{"compound": "Fe2Ir4Ni3", "space_group": "C2/m", "method": "PBEsol+DMFT", "remark": "not the ground state", "largest lasting moment of a d shell in the paramagnet [μB]": 1.819, "largest instantaneous moment of a d shell [μB]": 2.350}
{"compound": "Co2PtCu8", "space_group": "C2/m", "method": "PBEsol+DMFT", "largest lasting moment of a d shell in the paramagnet [μB]": 1.314, "largest instantaneous moment of a d shell [μB]": 1.722, "mass enhancement of the quasiparticles": 4.116}
{"compound": "Mn2AgAl3", "space_group": "P4/mmm", "system": "-1.5% uniaxial strain along [001]", "method": "PBEsol+DMFT", "largest lasting moment of a d shell in the paramagnet [μB]": 2.060, "largest instantaneous moment of a d shell [μB]": 2.628}
{"compound": "CoAuCu3In", "space_group": "P3m1", "method": "PBEsol+DMFT", "largest lasting moment of a d shell in the paramagnet [μB]": 1.647, "largest instantaneous moment of a d shell [μB]": 1.852, "mass enhancement of the quasiparticles": 7.216}
{"compound": "Mn2O3", "space_group": "R-3c", "method": "PBEsol+DMFT", "largest lasting moment of a d shell in the paramagnet [μB]": 3.570, "largest instantaneous moment of a d shell [μB]": 3.753}
{"compound": "Mn2Fe3Al4", "space_group": "P-3m1", "system": "pressurized to 4 GPa", "method": "PBEsol+DMFT", "largest lasting moment of a d shell in the paramagnet [μB]": 1.753, "largest instantaneous moment of a d shell [μB]": 2.443, "mass enhancement of the quasiparticles": 3.158}
{"compound": "wolframite-type MnMoO4", "system": "in the MgMoO4 lattice", "method": "PBEsol+DMFT", "largest lasting moment of a d shell in the paramagnet [μB]": 4.711, "largest instantaneous moment of a d shell [μB]": 4.744}
{"compound": "FeCoNi", "space_group": "Pnma", "method": "PBEsol+DMFT", "largest lasting moment of a d shell in the paramagnet [μB]": 1.831, "largest instantaneous moment of a d shell [μB]": 2.392}
{"compound": "NbCu3", "space_group": "Pm-3m", "system": "in the NbRu3 lattice", "method": "PBEsol+DMFT", "largest lasting moment of a d shell in the paramagnet [μB]": 1.111, "largest instantaneous moment of a d shell [μB]": 2.096, "mass enhancement of the quasiparticles": 1.562}
{"compound": "MnIrCoAl", "space_group": "P4/nmm", "system": "+2.4% strain applied along the [001] axis", "method": "PBEsol+DMFT", "largest lasting moment of a d shell in the paramagnet [μB]": 3.479, "largest instantaneous moment of a d shell [μB]": 3.661}
{"compound": "ZrTi7Au2Ag2", "space_group": "I4mm", "system": "+1.5% biaxial strain in the (001) plane", "method": "PBEsol+DMFT", "largest lasting moment of a d shell in the paramagnet [μB]": 0.104, "largest instantaneous moment of a d shell [μB]": 1.679, "mass enhancement of the quasiparticles": 1.143}
{"compound": "MoRe2B4", "space_group": "Immm", "method": "PBEsol+DMFT", "largest lasting moment of a d shell in the paramagnet [μB]": 0.106, "largest instantaneous moment of a d shell [μB]": 1.738, "mass enhancement of the quasiparticles": 1.035}
{"compound": "FeO", "space_group": "P6_3mc", "system": "in the CoO lattice", "method": "PBEsol+DMFT", "largest lasting moment of a d shell in the paramagnet [μB]": 3.686, "largest instantaneous moment of a d shell [μB]": 3.731}
{"compound": "CsCuBr2I", "space_group": "I4/mmm", "system": "on the lattice of CsAgBr2I", "method": "PBEsol+DMFT", "largest lasting moment of a d shell in the paramagnet [μB]": 0.012, "largest instantaneous moment of a d shell [μB]": 0.422}
{"compound": "HfTiMn2Cu8Ga4", "space_group": "I4/mmm", "method": "PBEsol+DMFT", "largest lasting moment of a d shell in the paramagnet [μB]": 3.570, "largest instantaneous moment of a d shell [μB]": 3.701}
{"compound": "MoMn2Al5", "space_group": "I4/mmm", "method": "PBEsol+DMFT", "largest lasting moment of a d shell in the paramagnet [μB]": 2.045, "largest instantaneous moment of a d shell [μB]": 2.617}